Q: What does PET-OMAD-S (machine-learned potential) give for In5AlN6 (P-4m2) (+2.25% equibiaxial strain in (001), other strain components zero)?
A: The total energy per atom referenced to zero strain is 13.26 meV per atom and the average in-plane stress (tensile positive) is 6.187 GPa.